{"compound": "Ba2RhO4", "space_group": "I4/mmm, No. 139", "method": "HSE06", "calculated band gap Eg [eV]": 0.00}
{"compound": "Mn4CrSe8", "space_group": "R-3m", "method": "HSE06", "calculated band gap Eg [eV]": 0.00}